First-principles data

crystal & system & functional & remark & core-level Ti 2p3/2 binding energy (from the Fermi level, calibrated to one measured line) [eV] \\
\hline
bare TiN (100) substrate & surface Ti atom (bonded to 5 N, and to B of the adsorbate; level with the adsorbate-free surface's top heavy atom) beside the adsorbed product of the step B2H6 → H* + B2H5* (B2H6 dissociates at its B-H bond), coverage 0.86 per nm² & r2SCAN ΔSCF on r2SCAN+rVV10 geometries & its lab check passed, but had no case like this; its calibration, in a metal, may not carry over; the product may have lower forms & 454.89 \\